Formula; Case; Method; Remark; Result
Si-doped GaSb (F-43m, 5.5×10²⁰ cm⁻³, 3.12% of Ga sites substituted); periodic impurity array (q = 0), undoped r2SCAN+rVV10 latt. params., w/o SOC; TASK on r2SCAN geometries; not checked against measurements; rms electron–defect scattering matrix element of the dopant multiplied by supercell volume Ω, for q = 0.89 Å⁻¹ at 0.14 eV from the conduction band edge 89 eV Å³
β-Ga2O3 (C2/m) with 5.56% I occupancy of the O sublattice (N_I = 3.2×10²¹ cm⁻³); periodic neutral doping, site next to 3 Ga atoms (1 tetrahedral), host r2SCAN lattice, without spin-orbit coupling; r2SCAN; not checked against measurements; rms electron–defect scattering matrix element of the dopant multiplied by supercell volume Ω, for q = 0.87 Å⁻¹ at 1.74 eV from the conduction band edge 69 eV Å³
As-doped InP (F-43m, 3.1×10²⁰ cm⁻³, 1.56% of P sites substituted); periodic impurity array (q = 0), undoped r2SCAN+rVV10 latt. params., w/o SOC; TASK on r2SCAN geometries; not checked against measurements; rms electron–defect scattering matrix element of the dopant multiplied by supercell volume Ω, for q = 0.93 Å⁻¹ at 0.88 eV from the conduction band edge 12 eV Å³
GaN (P63mc) with Hf on 2.78% of the Ga sites (1.2×10²¹ cm⁻³); periodic array of neutral dopants, at the undoped r2SCAN lattice, no spin-orbit coupling; HSE06 on r2SCAN geometries; not checked against measurements; rms electron–defect scattering matrix element of the dopant multiplied by supercell volume Ω, for q = 0.61 Å⁻¹ at 1.21 eV from the conduction band edge 27 eV Å³
ZnSe (F-43m) with Cl on 3.12% of the Se sites (6.9×10²⁰ cm⁻³); periodic array of neutral dopants, at the undoped r2SCAN lattice, no spin-orbit coupling; LAK on r2SCAN geometries; not checked against measurements; rms electron–defect scattering matrix element of the dopant multiplied by supercell volume Ω, for q = 0.55 Å⁻¹ at 1.38 eV from the conduction band edge 56 eV Å³
B-doped GaAs (F-43m, 6.9×10²⁰ cm⁻³, 3.12% of Ga sites substituted); without spin-orbit coupling, periodic arrangement of neutral dopant atoms, undoped bulk r2SCAN cell dimensions; HSE06 on r2SCAN geometries; not checked against measurements; rms electron–defect scattering matrix element of the dopant multiplied by supercell volume Ω, for q = 0.96 Å⁻¹ at 0.42 eV from the conduction band edge 88 eV Å³
F-43m phase of GaSb with S-for-Sb substitution at 6.25% of the Sb positions (doping level 1.1×10²¹ cm⁻³); periodic impurity array (q = 0), undoped r2SCAN+rVV10 latt. params., w/o SOC; HSE06 on r2SCAN geometries; not checked against measurements; rms electron–defect scattering matrix element of the dopant multiplied by supercell volume Ω, for q = 1.03 Å⁻¹ at 0.17 eV from the conduction band edge 100 eV Å³
InGaZnO4 (R3m) containing 1.4×10²¹ cm⁻³ of P_Zn defects (11.1% of Zn sites); non-SOC calculation, crystal with distinct Ga and Zn layers, ordered array of charge-neutral dopants, local symmetry C_s, undoped lattice constants from r2SCAN; r2SCAN; "not checked against measurements; the host is distorted throughout the cell; another form is close in energy, and other methods may prefer it"; rms electron–defect scattering matrix element of the dopant multiplied by supercell volume Ω, for q = 0.73 Å⁻¹ at 1.51 eV from the conduction band edge 40 eV Å³
F-43m phase of InP with Sb-for-P substitution at 6.25% of the P positions (doping level 1.2×10²¹ cm⁻³); periodic impurity array (q = 0), undoped r2SCAN+rVV10 latt. params., w/o SOC; HSE06 on r2SCAN geometries; not checked against measurements; rms electron–defect scattering matrix element of the dopant multiplied by supercell volume Ω, for q = 1.07 Å⁻¹ at 0.81 eV from the conduction band edge 46 eV Å³
cubic SrTiO3 (Pm-3m) with Sn on 12.5% of the Ti sites (2.1×10²¹ cm⁻³); periodic array of neutral dopants, at the undoped r2SCAN lattice, no spin-orbit coupling; TASK on r2SCAN geometries; "not checked against measurements; forms that distort the whole host were lower"; rms electron–defect scattering matrix element of the dopant multiplied by supercell volume Ω, for q = 0.80 Å⁻¹ at 0.09 eV from the conduction band edge 140 eV Å³
In2O3:B (Ia-3, [B] = 9.5×10²⁰ cm⁻³, 3.12% of In sites); periodic supercell, dopant charge state q = 0, site next to 6 O, undoped r2SCAN cell parameters, site point group 1, SOC not included; LAK on r2SCAN geometries; "not checked against measurements; another form is close in energy, and other methods may prefer it"; rms electron–defect scattering matrix element of the dopant multiplied by supercell volume Ω, for q = 0.62 Å⁻¹ at 1.21 eV from the conduction band edge 74 eV Å³
Sn_Ti-doped cubic SrTiO3 (Pm-3m) at 6.25% Ti-site occupancy (1.0×10^21 cm^-3); without spin-orbit coupling, periodic arrangement of neutral dopant atoms, undoped bulk r2SCAN cell dimensions; LAK on r2SCAN geometries; "not checked against measurements; forms that distort the whole host were lower"; rms electron–defect scattering matrix element of the dopant multiplied by supercell volume Ω, for q = 0.80 Å⁻¹ at 0.09 eV from the conduction band edge 120 eV Å³